{"compound": "Al1 In2 P2 Sb1", "space_group": "Imm2", "system": "(010) slab, 10.7-Å-thick slab", "method": "LDA", "remark": "doubtful: it includes the strain energy of another functional's geometry", "surface formation energy [J m⁻²]": 0.74}
{"compound": "TiVO4", "space_group": "I-4m2", "system": "(100) surface, 7.5 Å film", "method": "CHGNet 0.3.0 (machine-learned potential)", "surface formation energy [J m⁻²]": 0.38}
{"compound": "LiMgH3", "space_group": "R3c", "system": "(11-20) surface, 9.9 Å film", "method": "PBE+D3", "remark": "doubtful: it includes the strain energy of another functional's geometry", "surface formation energy [J m⁻²]": 0.87}
{"compound": "N1 Ru2", "space_group": "R-3m", "system": "(11-20) slab, 6.9-Å-thick slab", "method": "PET-MAD-S 1.6 (machine-learned potential)", "surface formation energy [J m⁻²]": 1.58}
{"compound": "CuAl2-type Zr2Ni", "system": "(101) slab, 4.1-Å-thick slab", "method": "r²SCAN", "remark": "doubtful: it includes the strain energy of another functional's geometry", "surface formation energy [J m⁻²]": 1.81}
{"compound": "Pt2Pd4GeSi2", "space_group": "Amm2", "system": "(110) surface, 6.9 Å film", "method": "SevenNet-l3i5 (machine-learned potential)", "surface formation energy [J m⁻²]": 1.15}
{"compound": "Al4 Ti1 W1", "space_group": "Amm2", "system": "(010) slab, 3.9-Å-thick slab", "method": "PBE", "surface formation energy [J m⁻²]": 1.78}
{"compound": "Al1 C1 In1 Te1", "space_group": "R3m", "system": "(11-20) slab, 7.7-Å-thick slab", "method": "PBEsol", "surface formation energy [J m⁻²]": 0.76}
{"compound": "rock-salt NbC", "space_group": "Fm-3m", "system": "(001) surface, 9.0 Å film", "lab value": "NbC (Fm-3m): mean surface energy 2.35 J/m²", "method": "PBE", "surface formation energy [J m⁻²]": 1.41}
{"compound": "TaRe", "space_group": "Cmmm", "system": "(100) surface, 9.4 Å film", "method": "r2SCAN+SOC", "remark": "doubtful: it includes the strain energy of another functional's geometry", "surface formation energy [J m⁻²]": 3.77}
{"compound": "C1 N2 Nb2 Ta1", "space_group": "Immm", "system": "(010) slab, 8.8-Å-thick slab", "method": "r2SCAN+rVV10", "remark": "doubtful: it includes the strain energy of another functional's geometry", "surface formation energy [J m⁻²]": 1.53}
{"compound": "Mo1 Ta1", "space_group": "Cmmm", "system": "(100) slab, 6.5-Å-thick slab", "method": "PET-OMAD-S (machine-learned potential)", "surface formation energy [J m⁻²]": 3.40}
{"compound": "Na6 Sn2 Zn1", "space_group": "C2/m", "system": "(010) slab, 11.0-Å-thick slab", "method": "PBE+D3(BJ)", "remark": "doubtful: it includes the strain energy of another functional's geometry", "surface formation energy [J m⁻²]": 0.49}
{"compound": "Mo5 Nb1", "space_group": "P2/m", "system": "(100) slab, 5.5-Å-thick slab", "method": "PBEsol", "remark": "doubtful: it includes the strain energy of another functional's geometry", "surface formation energy [J m⁻²]": 3.53}
{"compound": "Co1 Ni1 Pt2", "space_group": "Pmmm", "system": "(110) slab, 8.6-Å-thick slab", "method": "SevenNet-0 (machine-learned potential)", "surface formation energy [J m⁻²]": 1.66}
{"compound": "NiAs-type CrTe", "system": "(10-10) slab, 3.5-Å-thick slab", "method": "PBE", "remark": "doubtful: it includes the strain energy of another functional's geometry", "surface formation energy [J m⁻²]": 0.35}
{"compound": "ordered GeS0.4Te0.6", "space_group": "Cm", "system": "(010) slab, 6.0-Å-thick slab", "method": "PBEsol", "surface formation energy [J m⁻²]": 0.43}
{"compound": "Al2 Co1 Ni1", "space_group": "P4/mmm", "system": "(110) slab, 6.0-Å-thick slab", "method": "PBEsol", "surface formation energy [J m⁻²]": 2.08}
{"compound": "PtPdSi2", "space_group": "Pmc21", "system": "(010) surface, 12.0 Å film", "method": "PBEsol", "surface formation energy [J m⁻²]": 2.23}
{"compound": "ordered Zr0.5Ti0.5Si2", "space_group": "P21/m", "system": "(010) slab, 5.4-Å-thick slab", "method": "optB88-vdW", "remark": "doubtful: it includes the strain energy of another functional's geometry", "surface formation energy [J m⁻²]": 1.76}
{"compound": "Pt1 Si1 Ti1", "space_group": "Pnma", "system": "(010) slab, 3.8-Å-thick slab", "method": "PBEsol", "surface formation energy [J m⁻²]": 2.37}
{"compound": "FePtSi2", "space_group": "P21", "system": "(001) surface, 14.0 Å film", "method": "r²SCAN", "remark": "doubtful: it includes the strain energy of another functional's geometry", "surface formation energy [J m⁻²]": 1.59}
{"compound": "Fe1 Ge3 La1", "space_group": "I4mm", "system": "(100) slab, 6.5-Å-thick slab", "method": "SevenNet-0 (machine-learned potential)", "surface formation energy [J m⁻²]": 0.88}
{"compound": "Hg2 K1", "space_group": "Imma", "system": "(110) slab, 11.2-Å-thick slab", "method": "PBE", "surface formation energy [J m⁻²]": 0.21}